Crystal  System  Theory  Remark  Result
aqueous reaction SiF₃-NHSiH₃ + NH₂O⁻ (Si–N scission, SiN_x cluster model)  extra explicit waters: 3, etchant: 1 M, mechanism: associative  ωB97M-V/SMD//B3LYP-D4  this method missed its lab check  electronic energy of the second transition state (formation of the Si–O bond) with respect to the isolated reactants -83.5 kJ/mol
Y-O bond-breaking reaction in wet etching of Y silicate by aqueous H₃PO₄ (cluster model Y(OH)₂(H₂O)-OSi(OH)₃)  extra explicit waters: 3, etchant: 1 M, path: new group binds to the metal first  ωB97M-V/SMD//B3LYP-D4  this method missed its lab check; includes the metal's uptake of water; the metal may hold too few waters; forms with a further bridge, which can be much lower, were left out  electronic energy of the second transition state (formation of the Y–O bond) with respect to the isolated reactants -216.1 kJ/mol; electronic energy, with respect to the isolated reactants, of the second intermediate with the bond unbroken and a new group other than H2O bound to the metal centre -240.3 kJ/mol
cleavage of the Sn–O bond by H₃PO₄ in water for the Sn(OH)₃-OSn(OH)₃ cluster model of SnO₂  extra explicit waters: 2, etchant: 1 M, path: new group binds to the metal first  ωB97M-V/SMD//B3LYP-D4  this method missed its lab check; no saddle was found, so a constrained structure stands in for it; includes the metal's uptake of water; the metal may hold too few waters; forms with a further bridge, which can be much lower, were left out  electronic energy of the second transition state (formation of the Sn–O bond) with respect to the isolated reactants -170.7 kJ/mol; relative electronic energy of TS3 (Sn-O scission, separated reactants set to zero) -138.3 kJ/mol
NH₃ attack in aqueous solution that breaks the Si–Si bond of the silicon model compound SiH₃-SiH₃  3 extra explicit H2O, [etchant] = 1 M, direct route, no adduct  ωB97M-V/SMD//B3LYP-D4  this method missed its lab check; no saddle was found, so a constrained structure stands in for it  electronic energy of the second transition state (formation of the Si–O bond) with respect to the isolated reactants 91.4 kJ/mol
aqueous-phase reaction in which peroxyacetic acid oxidizes the Ge-Ge bond of the germanium model cluster Ge(GeH₃)(OH)₂-GeH₃  3 additional explicit water molecules, 1 M etchant, stepwise oxidation  ωB97M-V/SMD//B3LYP-D4  this method missed its lab check; probably too high, as this functional overestimates saddles with a long O-O bond  electronic energy of the second transition state relative to the separated reactants (2 Ge-O bonds form, Ge-Ge breaks and O-O breaks) 41.3 kJ/mol